[PBE0-D3(BJ)//ωB97X-D3(BJ)] gas-phase reaction of CpNi(allyl) with SiCl(CH3)3 to give CpNiCl and Si(CH2CHCH2)(CH3)3 (remark: not checked against measurements): ΔHr(T = 298 K) = 31.4 kJ/mol
[PW6B95-D3(BJ)//ωB97X-D3(BJ)] insertion reaction MoI4 + SiH2 → Mo(SiH2I)I3 in the gas phase (remark: the same calculation in ωB97M-V missed its lab check on transition metals' reaction enthalpies; the bond is only partly broken in the product): ΔHr(T = 298 K) = -217.0 kJ/mol
[ωB97M-V//ωB97X-D3(BJ)] protolytic elimination of HF from Al(NH2)2F + NH3 to form Al(NH2)3 in the gas phase: ΔHr(T = 298 K) = 102.5 kJ/mol, free enthalpy of reaction ΔrG at 100 °C and 1 bar = 104.5 kJ/mol, free enthalpy of reaction ΔrG at 200 °C and 1 bar = 105.0 kJ/mol, free enthalpy of reaction ΔrG at 300 °C and 1 bar = 105.2 kJ/mol, free enthalpy of reaction ΔrG at 400 °C and 1 bar = 105.4 kJ/mol
[PW6B95-D3(BJ)//ωB97X-D3(BJ)] gas-phase ligand exchange Cu(dmap)2 + AlH(CH3)2 → CuH(dmap) + Al(dmap)(CH3)2, dmap: 1-dimethylamino-2-propoxide (remark: not checked against measurements): ΔHr(T = 298 K) = -89.4 kJ/mol
[r2SCAN-D4//ωB97X-D3(BJ)] oxidative addition RhCl3(g) + N2H4(g) → Rh(NH2)2Cl3(g) (remark: the same calculation in ωB97M-V missed its lab check on transition metals' reaction enthalpies; a ground state's spin is unsure): ΔHr(T = 298 K) = -219.4 kJ/mol
[r2SCAN-D4//ωB97X-D3(BJ)] gas-phase protolysis Ru(C2H5)Cp(CO)2 + CH3CH2OH → Ru(CH3CH2O)Cp(CO)2 + C2H6 (remark: the same calculation in ωB97M-V missed its lab check on transition metals' reaction enthalpies): ΔHr(T = 298 K) = -2.7 kJ/mol
[PW6B95-D3(BJ)//ωB97X-D3(BJ)] gas-phase protolysis Ni(EtCp)2 + N2H4 → Ni(NH2NH)(EtCp) + EtCpH, EtCpH: 1-ethylcyclopentadiene (remark: the same calculation in ωB97M-V missed its lab check on transition metals' reaction enthalpies): ΔHr(T = 298 K) = 108.7 kJ/mol
[r2SCAN-D4//ωB97X-D3(BJ)] gas-phase ligand exchange Hf(N(CH3)2)4 + BCl3 → Hf(N(CH3)2)3Cl + BCl2N(CH3)2 (remark: not checked against measurements): ΔHr(T = 298 K) = -183.2 kJ/mol
[PBE0-D3(BJ)//ωB97X-D3(BJ)] the gas-phase protolysis InCl3 + CH3SH → In(CH3S)Cl2 + HCl: ΔHr(T = 298 K) = 14.8 kJ/mol
[ωB97M-V//ωB97X-D3(BJ)] exchange reaction TaH(CH3)3Cl(g) + BH3(g) → TaH2(CH3)3(g) + BH2Cl(g) (remark: not checked against measurements): ΔHr(T = 298 K) = 78.0 kJ/mol, free enthalpy of reaction ΔrG at 100 °C and 1 bar = 66.6 kJ/mol, free enthalpy of reaction ΔrG at 200 °C and 1 bar = 63.8 kJ/mol, free enthalpy of reaction ΔrG at 300 °C and 1 bar = 61.0 kJ/mol, free enthalpy of reaction ΔrG at 400 °C and 1 bar = 58.2 kJ/mol
[r2SCAN-D4//ωB97X-D3(BJ)] insertion reaction VCl4 + SiCl2 → V(SiCl3)Cl3 in the gas phase (remark: the same calculation in ωB97M-V missed its lab check on transition metals' reaction enthalpies): ΔHr(T = 298 K) = -125.2 kJ/mol
[CCSD(T)//ωB97X-D3(BJ)] exchange reaction PtCl2(CO)2(g) + Ga(CH3)3(g) → Pt(CH3)Cl(CO)2(g) + Ga(CH3)2Cl(g) (remark: not checked against measurements): ΔHr(T = 298 K) = -88.4 kJ/mol
[PW6B95-D3(BJ)//ωB97X-D3(BJ)] the gas-phase ligand exchange BBr(CH3)2 + Al(CH3)3 → B(CH3)3 + Al(CH3)2Br (remark: not checked against measurements): ΔHr(T = 298 K) = -85.0 kJ/mol
[CCSD(T)//ωB97X-D3(BJ)] protolytic elimination of HF from TiCl3F + HCl to form TiCl4 in the gas phase (remark: the same calculation in ωB97M-V missed its lab check on transition metals' reaction enthalpies): ΔHr(T = 298 K) = 15.7 kJ/mol
[ωB97M-V//ωB97X-D3(BJ)] gas-phase silylation Hf(N(CH3)2)3Cp + SiH4 → Hf(N(CH3)2)3(SiH3) + CpH (remark: not checked against measurements): ΔHr(T = 298 K) = 169.6 kJ/mol, free enthalpy of reaction ΔrG at 100 °C and 1 bar = 153.3 kJ/mol, free enthalpy of reaction ΔrG at 200 °C and 1 bar = 149.3 kJ/mol, free enthalpy of reaction ΔrG at 300 °C and 1 bar = 145.2 kJ/mol, free enthalpy of reaction ΔrG at 400 °C and 1 bar = 141.3 kJ/mol
[ωB97M-V//ωB97X-D3(BJ)] exchange reaction ScBr3(g) + SiH2Cl2(g) → ScHBr2(g) + SiHBrCl2(g) (remark: not checked against measurements): ΔHr(T = 298 K) = 126.9 kJ/mol, free enthalpy of reaction ΔrG at 100 °C and 1 bar = 119.0 kJ/mol, free enthalpy of reaction ΔrG at 200 °C and 1 bar = 116.1 kJ/mol, free enthalpy of reaction ΔrG at 300 °C and 1 bar = 113.0 kJ/mol, free enthalpy of reaction ΔrG at 400 °C and 1 bar = 109.7 kJ/mol
[PW6B95-D3(BJ)//ωB97X-D3(BJ)] the gas-phase protolysis VOCl3 + N2H4 → VO(NH2NH)Cl2 + HCl (remark: the same calculation in ωB97M-V missed its lab check on transition metals' reaction enthalpies): ΔHr(T = 298 K) = -16.2 kJ/mol
[PW6B95-D3(BJ)//ωB97X-D3(BJ)] protolytic elimination of HCl from MoO2(OH)Cl + H2O to form MoO2(OH)2 in the gas phase (remark: the same calculation in ωB97M-V missed its lab check on transition metals' reaction enthalpies): ΔHr(T = 298 K) = 26.8 kJ/mol
[PW6B95-D3(BJ)//ωB97X-D3(BJ)] protolytic elimination of CH3OH from Nb(CH3O)5 + HCOOH to form Nb(CH3O)4(HCOO) in the gas phase (remark: the same calculation in ωB97M-V missed its lab check on transition metals' reaction enthalpies): ΔHr(T = 298 K) = -47.1 kJ/mol
[CCSD(T)//ωB97X-D3(BJ)] insertion reaction TiCl4 + GeH2 → Ti(GeH2Cl)Cl3 in the gas phase (remark: the same calculation in ωB97M-V missed its lab check on transition metals' reaction enthalpies; the bond is only partly broken in the product): ΔHr(T = 298 K) = -95.0 kJ/mol
[PBE0-D3(BJ)//ωB97X-D3(BJ)] gas-phase abstraction from Hf(CH3O)4 by atomic fluorine to form Hf(CH3O)3(HCHO) and HF (remark: the same calculation in ωB97M-V missed its lab check on transition metals' reaction enthalpies): ΔHr(T = 298 K) = -170.9 kJ/mol
[ωB97M-V//ωB97X-D3(BJ)] exchange reaction Rh(CH3)F5(g) + Al(CH3)3(g) → Rh(CH3)2F4(g) + Al(CH3)2F(g) (remark: not checked against measurements; a species has a lower, rearranged form; a species is a high-lying quartet, not what would really form): ΔHr(T = 298 K) = -392.5 kJ/mol, free enthalpy of reaction ΔrG at 100 °C and 1 bar = -387.0 kJ/mol, free enthalpy of reaction ΔrG at 200 °C and 1 bar = -385.7 kJ/mol, free enthalpy of reaction ΔrG at 300 °C and 1 bar = -384.5 kJ/mol, free enthalpy of reaction ΔrG at 400 °C and 1 bar = -383.2 kJ/mol
[PW6B95-D3(BJ)//ωB97X-D3(BJ)] gas-phase reaction of Al(CH3)2Cl with CH3C(O)OH to form Al(CH3C(O)O)(CH3)Cl by proton transfer and CH4 elimination: ΔHr(T = 298 K) = -217.3 kJ/mol
[r2SCAN-D4//ωB97X-D3(BJ)] protolytic elimination of H2 from SiH2Cl2 + CH3C(O)OH to form SiHCl2OC(CH3)(O) in the gas phase: ΔHr(T = 298 K) = -87.7 kJ/mol